Simulation summary

PBEsol+DMFT predicts that Pt3RhIr3Fe2 (space group Cm) (remark: not the ground state) has a largest persistent d-electron local moment in the paramagnet of 2.301 Bohr magnetons and a largest instantaneous d-electron local moment of 2.651 Bohr magnetons.
PBEsol+DMFT predicts that RhIrTa6 (space group Pm-3) has a largest persistent d-electron local moment in the paramagnet of 0.050 Bohr magnetons, a largest instantaneous d-electron local moment of 1.298 Bohr magnetons and a m*/m_band of 1.015.
PBEsol+DMFT predicts that Co3Ta (space group I4/mmm) has a largest persistent d-electron local moment in the paramagnet of 0.446 Bohr magnetons and a largest instantaneous d-electron local moment of 1.487 Bohr magnetons.
PBEsol+DMFT gives 211 MAX phase AlNb2C a largest persistent d-electron local moment in the paramagnet of 0.093 Bohr magnetons and a largest instantaneous d-electron local moment of 1.695 Bohr magnetons.
PBEsol+DMFT predicts that Fe substituting for Pt in SnPtO4 (space group I41md) (12.5% Fe) has a largest persistent d-electron local moment in the paramagnet of 4.327 Bohr magnetons and a largest instantaneous d-electron local moment of 4.405 Bohr magnetons.
PBEsol+DMFT gives the (100) surface of Fe5Ga (space group C2/m) (3.4 Å film) a largest persistent d-electron local moment in the paramagnet of 2.709 Bohr magnetons and a largest instantaneous d-electron local moment of 2.864 Bohr magnetons.
PBEsol+DMFT predicts that a sheet of Fe2Ga2S5 (space group P-3m1) (1 layer) (remark: not the ground state) has a largest persistent d-electron local moment in the paramagnet of 3.767 Bohr magnetons and a largest instantaneous d-electron local moment of 3.804 Bohr magnetons.
PBEsol+DMFT predicts that a neutral Ti vacancy in TiP2S6 (space group R3) (36-atom cell) has a largest persistent d-electron local moment in the paramagnet of 0.000 Bohr magnetons and a largest instantaneous d-electron local moment of 1.451 Bohr magnetons.
PBEsol+DMFT gives Pt5Co (space group Cmmm) a largest persistent d-electron local moment in the paramagnet of 1.794 Bohr magnetons, a largest instantaneous d-electron local moment of 1.998 Bohr magnetons and a m*/m_band of 2.849.
PBEsol+DMFT predicts that Fe substituting for Ni in BaH2Ni3V2O10 (space group R-3m) (1 in 6) (remark: not the ground state) has a largest persistent d-electron local moment in the paramagnet of 3.767 Bohr magnetons and a largest instantaneous d-electron local moment of 3.799 Bohr magnetons.
PBEsol+DMFT gives Ti2CoS4 (space group C2/m) a largest persistent d-electron local moment in the paramagnet of 0.902 Bohr magnetons, a largest instantaneous d-electron local moment of 1.583 Bohr magnetons and a m*/m_band of 2.315.
PBEsol+DMFT predicts that NiFe3Co4 (space group P-6m2) has a largest persistent d-electron local moment in the paramagnet of 1.432 Bohr magnetons, a largest instantaneous d-electron local moment of 2.221 Bohr magnetons and a m*/m_band of 2.480.
PBEsol+DMFT predicts that a (001) slab of Al8RhIr2 (approximately 11 Å thick, indexed in the ordered unit cell, with Pt on the outermost Al sites) has a largest persistent d-electron local moment in the paramagnet of 0.031 Bohr magnetons, a largest instantaneous d-electron local moment of 1.136 Bohr magnetons and a m*/m_band of 1.007.
PBEsol+DMFT gives the (110) surface of bcc Fe (space group Im-3m) (5.9 Å film) a largest persistent d-electron local moment in the paramagnet of 2.137 Bohr magnetons and a largest instantaneous d-electron local moment of 2.545 Bohr magnetons.
PBEsol+DMFT gives a (100)-oriented surface of RhCuSrSb2 (space group P4/nmm) (slab thickness = 6.8 Å) a largest persistent d-electron local moment in the paramagnet of 0.085 Bohr magnetons, a largest instantaneous d-electron local moment of 1.153 Bohr magnetons and a m*/m_band of 1.051.
PBEsol+DMFT predicts that Pd4Pt4Fe (space group I4/mmm) has a largest persistent d-electron local moment in the paramagnet of 2.970 Bohr magnetons and a largest instantaneous d-electron local moment of 3.099 Bohr magnetons.